Simulation summary

We ran r2SCAN+rVV10 on MnCr2Te6 (C2/m) and found that its elastic constant (C11) is 42.5 GPa, its elastic constant (C12) is 29.3 GPa, its elastic constant (C13) is 25.9 GPa, its elastic constant (C22) is 76.0 GPa, its elastic constant (C23) is 18.6 GPa and its elastic constant (C33) is 74.1 GPa.